- bond scission step c-[C(CH₃)(SiH)CHCHCHCH]* → c-[C(CH₃)(Si)CHCHCHCH]* + H* on the Sc/Si termination of ScSi(010) (lattice constants c < a < b): r2SCAN+rVV10//rev-vdW-DF2 (remark: not checked against measurements) reaction energy with each species adsorbed separately -0.18 eV
- diamond cubic elemental silicon, beryllium in an interstitial position, charge +1, spin 1/2, about D3d symmetry, nucleus: Si with 4 Si at 2.35 to 2.36 Å, 3.56 Å from the atom with the most spin, mean of 2 alike: DD-PBE0 on HSE06 geometries (remark: the isotropic part lacks core polarization) ²⁹Si isotropic hf coupling (Axx + Ayy + Azz)/3 -48.4 MHz, ²⁹Si dipolar hyperfine coupling T (A∥ = a_iso + 2T) 0.11 MHz
- hydroxylated α-Al₂O₃(0001) (15.3 bridging OH/nm²), N atom (in a molecule with no bond to the surface; bonded to 2 C and Ta; N-C 1.44 to 1.45 Å, N-Ta 2.03 Å; one of 4 alike) of intact adsorbed Ta(NMe2)5, adsorbate coverage of 0.73 per nm²: r2SCAN ΔSCF on r2SCAN+rVV10 geometries (remark: its lab check passed, but had no case like this) N 1s BE (vs. E_vac of the adsorbate-free surface, one-point calibration to experiment) 402.00 eV
- osmium (Os) (P6₃/mmc), Mn_Os at the (0001) I2 stacking fault: DFT-r2SCAN (remark: not checked against measurements) E_seg at the site nearest the fault plane, negative for binding -0.300 eV
- gas-phase TS for protolytic formation of GeH₃NHN(CH₃)₂ from GeH₄ and (CH₃)₂NNH₂ with release of H₂, singlet-state reaction: ωB97X-D3(BJ) r_H–H (bond being formed) 1.19 angstrom, H-H Mayer bond order (forming bond) 0.48
- beta-trisilicon tetranitride, germanium-for-silicon substitution complexed with a vacant nitrogen site, charge-state-specific ground-state geometry: DD-r2SCAN (remark: not checked against measurements) defect relaxation volume in charge state +1 at EF = E_VBM 1.7 Å³, relaxation volume of the defect with charge +1, electron chemical potential at the CBM 4.0 Å³, biaxial strain coefficient of the formation energy ((001) plane, tensile strain positive) in charge state +1, Fermi energy at the valence-band maximum -201 meV/%, strain derivative of the defect formation energy for uniaxial stress along [100] (tensile strain positive), charge state +1, EF at the VBM, minimum over defect orientations -128 meV/%, upper limit over orientations of the formation energy vs. tensile strain slope, uniaxial stress along [100], charge +1, Fermi energy at the valence band edge 44 meV/%
- amorphous In-Ga oxide (In:Ga = 1:5), Ga atom (bonded to 4 O; 3.64 Å from the defect) at an O vacancy holding one H (charge +1; as H on metal; the missing O was bonded to 1 In and 2 Ga; nearest metals Ga at 1.9 Å, Ga at 2.1 Å, In at 2.2 Å, Ga at 3.6 Å and Ga at 3.6 Å): LAK on r2SCAN geometries (remark: such values missed their lab check; a learned potential made the glass) ⁷¹Ga quadrupolar coupling constant C_Q 32.3 MHz
- Al₃O₃N in the amorphous state, one triplet O2 molecule: r2SCAN+rVV10 (remark: not checked against measurements; a learned potential made the glass; the search can miss sites where the gas takes an electron or reacts; for the intact gas, which may also react with the glass; may be too low, as a cell with no path isn't counted; in some cells the gas reacts beyond the saddle, or the gas is partly an ion, which semilocal DFT favours, or some of the gas's spin passes to the glass, or the barrier is only a lower bound for its path, or a lower path may be missing) permeation energy barrier ΔE_perm (top of the easiest pathway through the glass, with the free gas as zero), median value for 4 cells 4.49 eV, E_top − E_gas for permeation, ZPE included (highest point of the easiest path through the glass above the free-gas level, 4-cell median) 4.54 eV
- rutile titanium(IV) oxide (P4₂/mnm), arsenic-for-oxygen substitution, under the most favourable growth conditions for the dopant, Δμ_As = 0 eV and Δμ_O = -3.71 eV relative to the elemental phases: r2SCAN with HSE06 band edges (remark: an unsure finite-size correction; not checked against measurements) ΔEf(q = +7) with the Fermi energy at the VBM -13.80 eV
- Ge(100)-(2×1) with every dimer capped by one OH and one H, the OH groups aligned on one side of the row, surface Ge atom (bonded to H and 2 Ge, and to O of the adsorbate; 1.5 Å below the adsorbate-free surface's top heavy atom) beside reacted N2O (split into N2 (with no bond to the surface) and O (on Ge)), adsorbate coverage of 0.78 per nm²: r2SCAN on r2SCAN+rVV10 geometries (remark: other products may be lower) ground-state QTAIM charge of Ge 0.95 e, QTAIM charge of Ge in the presence of the core hole, including the hole's charge 0.81 e
- α-cristobalite SiO₂(101) surface with 4.9 single silanol groups per nm², Mn atom (in CHMnO2; bonded to O, and to 3 O of the surface) of the adsorbed product of the step O-Mn(EtCp)* + HCOOH → O-Mn(O2CH)* + EtCpH (earlier: Mn(EtCp)2 binds at O-H and loses EtCp as EtCpH), adsorbate coverage of 0.61 per nm²: r2SCAN+rVV10 (remark: the product may have lower forms) Mn–O bond length 2.00 angstrom, shortest Mn–O bond length to the surface 1.89 angstrom, d_max(Mn–O) to the surface 2.40 angstrom, height along the surface normal, measured from the adsorbate-free slab's topmost heavy atom 0.4 angstrom
- wurtzite beryllium monoxide (P6₃mc), arsenic in an interstitial position, direction-averaged, q = +3, n_def = 1e20 cm⁻³, carrier-phonon scattering not included: r2SCAN + T-matrix and Boltzmann transport (remark: this method missed its lab check on dopants that give free carriers; the defect's scattering is probably a little low) kL (T = 300 K, boundary scattering length 20 nm) 31.5 W/(m·K), kL (T = 300 K, boundary scattering length 100 nm) 52.0 W/(m·K), kL (T = 300 K, boundary scattering length 1000 nm) 70.9 W/(m·K)
- wurtzite AlN with Mg on 8.33% of the cation sites and Hf on 8.33% of the cation sites, (0001) film at 0% biaxial strain, one quasi-random Al40Mg4Hf4N48 cell, uniform polarization reversal through the layered hexagonal structure: DFT-r2SCAN (remark: not checked against measurements) polarization switching barrier 329.3 meV per formula unit, energy of the switched state relative to the initial state, with the dopant sites unchanged 4.4 meV per formula unit, Ps = ΔP/2 along the c axis 124.3 μC/cm2
- RhCl(PF₃)₂* → Rh(PF₃)₂* + Cl* on Rh(211) precovered with 7.3 CO/nm², 1.78 nm² of surface per periodic cell: rev-vdW-DF2 (remark: this method missed its lab check on clean surfaces' barriers; it may split as it lands) intrinsic activation energy of the surface step, from the adsorbed reactant 0.14 eV
- amorphous gallium-zinc oxide (1:1 Ga:Zn), O atom (neighbours Ga at 1.85 Å (which has 4 O), Ga at 1.92 Å (4 O), Ga at 2.01 Å (5 O), Zn at 2.22 Å (4 O); 2.58 Å from the defect) at an O vacancy (charge +2; the missing O was bonded to 1 Ga and 3 Zn; nearest metals Ga at 2.1 Å, Zn at 2.2 Å, Zn at 2.2 Å, Zn at 2.2 Å and Ga at 3.0 Å), broadened by 1 eV, energy scale aligned to the experimental peak of ZnO: LAK with a full core hole on r2SCAN geometries (remark: such values missed their lab check; a learned potential made the glass; includes a lasting rearrangement of the glass) oxygen K-edge XAS onset (0.25 Mb cross-section threshold) 533.14 eV, center of gravity of the O K-edge absorption from 528 to 548 eV 538.90 eV, oxygen K-edge absorption peak energy (1st of 3 peaks) 535.2 eV, energy position of oxygen K-edge XANES peak 2 of 3 537.2 eV, O K-edge XANES peak position (peak 3 of 3) 538.8 eV
- combined attack of HF(aq) and H₃O⁺(aq) that cleaves the Si–N bond in silicon nitride modeled as the cluster SiH(OH)₂-NHSiH₃, extra explicit H2O: 3, etchant: 1 mol/L, preassociated, mechanism: associative: r2SCAN-D4/SMD//B3LYP-D4 (remark: this method missed its lab check) ΔGRC relative to isolated reactants (T = 25 °C) 12.4 kJ mol⁻¹